DFT results

WC predicts that LiHfRhGe (space group F-43m) has a cell volume per atom of 14.8 Å^3/atom.
GGA-PBEsol gives TaPd6Zn (space group P4/mmm) a bulk modulus of 203 GPa.